PBEsol gives a Sr₂Pd(101) slab (I4/mcm, No. 140) (7.6 Å thick) (remark: doubtful: the cell's symmetry or starting geometry may have kept it from a lower structure) a density of states N(E) averaged over approximately EF ± 0.2 eV of 0.701 states/eV per atom.
HSE06 predicts that Li₂VGeO₅ (P4/nmm, No. 129) (remark: doubtful) has a calculated largest energy gap near the Fermi level of 3.500 eV.
r2SCAN+rVV10 predicts that a NiCuSb₂(112̄0) slab (P3̄m1, No. 164) (8.1 Å thick) has a density of states N(E) averaged over approximately EF ± 0.2 eV of 0.399 states/eV per atom.
RPA@r2SCAN gives Zr₄Ru₃Rh (Amm2, No. 38) (remark: doubtful: the cell and its end members may not have kept one structure) a ZrRh–ZrRu mixing energy (Cmcm endmembers as reference) of 8.862 meV atom⁻¹.
PET-OMat-S (machine-learned potential) gives V₃Cr₃Ge₂ (R32, No. 155) a bulk modulus B0 of 203 GPa.
PBEsol gives a CoPdSb₂(101̄0) slab (P3̄m1, No. 164) (13.7 Å thick) a work function Φ of 4.67 eV.
r2SCAN+SOC predicts that Pt_Pd in Pd₂P (Fm3̄m, No. 225) (sublattice concentration 1/16) has a density of states N(E) averaged over approximately EF ± 0.4 eV of 0.631 states/eV per atom.
PBEsol gives In_Si in Zr₂MoSi₂ (P4/mbm, No. 127) (sublattice concentration 1/12) a substitution energy E_sub of 2.52 eV.
PBEsol predicts that Cd substituting for Co in C15 TiCo2 (Fd-3m) (1 in 16) has a unit-cell edge length a of 6.633 Å, an average of the 6 shortest interatomic distances from the doping site of 2.458 Å and a volumetric strain based on volume per atom of 3.738 %.
r2SCAN-L predicts that the (100) surface of CsAsF4 (C2) (15.2 Å film) has an ionisation energy of 6.77 eV.
r2SCAN+rVV10 predicts that a neutral Li interstitial in KTaO3 (C2/m) (30-atom cell) (remark: doubtful: differences from other cells or methods may come from unequal k-meshes, smearings or other settings) has a largest local magnetic moment (spin contribution) of 0.267 μB.
r2SCAN gives Sc_Nb in palmierite-type Ba₃Nb₂O₈ (sublattice concentration 1/4) a calculated largest energy gap near the Fermi level of 4.287 eV and a calculated highest occupied to lowest unoccupied eigenvalue gap of 0.417 eV.
r2SCAN predicts that a neutral Hf vacancy (site 5 of 5) in Hf12TiAl3 (P4/mmm) (32-atom cell, from the pure elements) has a formation energy of 2.40 eV.
PBEsol gives Mn₁₂Ge₅ (R32, No. 155) (remark: doubtful) a density of states N(E) averaged over approximately EF ± 0.4 eV of 0.994 states/eV per atom, a spin polarisation in the vicinity of the Fermi level of 2.91 % and a largest local magnetic moment (spin contribution) of 1.894 μB.
BEEF-vdW predicts that Bi_Se (site 4 of 4) in 4H-niobium diselenide (P6̄m2, No. 187) (sublattice concentration 1/24) has a substitution energy E_sub of 1.78 eV.
MACE-MPA-0 (machine-learned potential) gives a PdNi₂(100) slab (Immm, No. 71) (5.2 Å thick) a surface energy per unit area of 1.96 J/m^2.
r2SCAN predicts that a Cd₂HgS₂Te(100) slab (I4̄m2, No. 119) (6.5 Å thick) has an electron affinity χ of 4.28 eV.
PBEsol gives the (110) surface of YNb2Ru3 (P4/mmm) (8.9 Å film) a surface energy per unit area of 2.01 J/m^2.
PET-MAD-S 1.6 (machine-learned potential) gives Ag₈SbAs₂ (C2/m, No. 12) a ΔEf of 0.13 eV/atom.
r2SCAN+SOC gives Ta_Nb in NbMoRuC (P6̄m2, No. 187) (sublattice concentration 1/8) (remark: doubtful: it includes the strain energy of another functional's geometry) a substitution energy E_sub of -0.15 eV.
PBEsol gives Zn_Mg in ordered SrMgSi₀.₅Ge₀.₅ (P4mm, No. 99) (sublattice concentration 1/8) a density of states N(E) averaged over approximately EF ± 0.4 eV of 0.186 states/eV per atom.
HSE06 predicts that a strontium selenate(001) slab (Cmcm, No. 63) (11.3 Å thick) has an average nearest-neighbour interatomic distance of 1.777 Å, an extent of the slab's atomic coordinates along the surface normal of 10.15 Å and a minimum atomic pair distance r_min of 1.623 Å.
HSE06 predicts that a thin (001)-oriented layer of Zr₃Se₄ (≈12 Å thick, Se → Te substitution at the outermost Se sites) has a calculated bandgap of 0.00 eV.
WC gives La_Ga[0] (12-fold site) in LaAuGa₅ (P4/mmm, No. 123) (28-atom supercell, referenced to the pure elements) (remark: doubtful: it includes the strain energy of another functional's geometry) a formation energy of -1.53 eV.